Calculated properties

formula  system  theory  remark  thermodynamic threshold energy at 0 K [eV]
F-loss channel forming MoF3⁻ in DEA to gaseous MoF4  -  CCSD(T)//ωB97X-D3(BJ)  not checked against measurements; a ground state's spin is unsure  3.18
I-loss channel forming MnI⁻ in DEA to gaseous MnI2  -  B2GP-PLYP-D3(BJ)//ωB97X-D3(BJ)  not checked against measurements  1.70
gas-phase dissociative ionization e⁻ + BMe2(SiCl3) → BMe2 + SiCl3⁺ + 2 e⁻  -  r²SCAN-D4//ωB97X-D3(BJ)  not checked against measurements  11.49
the gas-phase dissociative ionization e⁻ + Ir(O2CH)2 → Ir(O2CH) + O2CH⁺ (rearranged) + 2 e⁻  -  r²SCAN-D4//ωB97X-D3(BJ)  not checked against measurements; a ground state's spin is unsure  12.72
electron-impact ion-pair formation from gas-phase WBr4 giving WBr3⁺ and Br⁻  -  r²SCAN-D4//ωB97X-D3(BJ)  not checked against measurements; a ground state's spin is unsure  7.96
the gas-phase dissociative ionization e⁻ + TeOF4 → TeOF3 + F⁺ + 2 e⁻  -  ωB97M-V//ωB97X-D3(BJ)  not checked against measurements  20.47
dissociation of an isolated MoO2FCl molecule into MoO2F and Cl⁻ upon capture of a free electron  -  PBE0-D3(BJ)//ωB97X-D3(BJ)  not checked against measurements  0.73
e + GaH2(OH2) → H + GaH(OH2)+ + 2e (dissociative ionization, gas phase)  -  r²SCAN-D4//ωB97X-D3(BJ)  not checked against measurements  9.19
Rh(CO)⁻ formation through loss of neutral PH3 in DEA to gaseous Rh(CO)(PH3)  -  PBE0-D3(BJ)//ωB97X-D3(BJ)  not checked against measurements  0.29
gas-phase dissociative ionization e⁻ + BCl3(NMe3) → BCl3⁺ + NMe3 + 2 e⁻  -  r²SCAN-D4//ωB97X-D3(BJ)  not checked against measurements  12.36
gas-phase ion-pair formation e⁻ + 4-FC6H4NH2 → C6H4F⁺ (SMILES Fc1cc[c]cc1) + NH2⁻ + e⁻  parent molecule: 4-fluoroaniline  CCSD(T)//ωB97X-D3(BJ)  not checked against measurements  12.27
gas-phase ion-pair formation e⁻ + BH2Me → BHMe⁺ + H⁻ + e⁻  -  PBE0-D3(BJ)//ωB97X-D3(BJ)  not checked against measurements  10.74
gas-phase dissociative ionization e⁻ + SiH(NEt2)2 → SiH(NEt2) + NEt2⁺ (rearranged) + 2 e⁻  -  ωB97M-V//ωB97X-D3(BJ)  not checked against measurements  7.14
dissociation of an isolated AlH3(CO) molecule into AlH2(CO) and H⁻ upon capture of a free electron  -  CCSD(T)//ωB97X-D3(BJ)  not checked against measurements  2.58
gas-phase ion-pair formation e⁻ + imidazole → C3H3N2⁺ (SMILES C1=CN=C[N]1) + H⁻ + e⁻  -  r²SCAN-D4//ωB97X-D3(BJ)  not checked against measurements  13.16
the gas-phase dissociative ionization e⁻ + SiF(NCO) → Si(NCO) + F⁺ + 2 e⁻  -  ωB97M-V//ωB97X-D3(BJ)  not checked against measurements  23.82
gas-phase ion-pair formation e⁻ + Ru(CO)4(NMe3) → Ru(CO)3(NMe3)⁻ + CO⁺ + e⁻  -  B2GP-PLYP-D3(BJ)//ωB97X-D3(BJ)  not checked against measurements  14.41
the gas-phase dissociative ionization e⁻ + GaO(OH) → Ga(OH)⁺ + O + 2 e⁻  -  ωB97M-V//ωB97X-D3(BJ)  not checked against measurements  12.66
electron-impact ion-pair formation from gas-phase GaFCl giving GaCl⁺ and F⁻  -  ωB97M-V//ωB97X-D3(BJ)  not checked against measurements  9.60
the gas-phase dissociative ionization e⁻ + C2F3I → C2F3⁺ + I + 2 e⁻  parent molecule: trifluoroiodoethylene  PBE0-D3(BJ)//ωB97X-D3(BJ)  a ground state's spin is unsure  12.70
the gas-phase dissociative ionization e⁻ + MnCl → Mn⁺ + Cl + 2 e⁻  -  ωB97M-V//ωB97X-D3(BJ)  not checked against measurements  10.89
gas-phase dissociative ionization e⁻ + SnMe3(vinyl) → SnMe3 + C2H3⁺ + 2 e⁻  -  r²SCAN-D4//ωB97X-D3(BJ)  not checked against measurements  11.76
the gas-phase ion-pair formation e⁻ + RuO3F2 → RuO2F2⁺ + O⁻ + e⁻  -  PBE0-D3(BJ)//ωB97X-D3(BJ)  not checked against measurements  11.33
gas-phase dissociative electron attachment e⁻ + InMe(iBu) → InMe + iBu⁻  -  B2GP-PLYP-D3(BJ)//ωB97X-D3(BJ)  not checked against measurements  0.93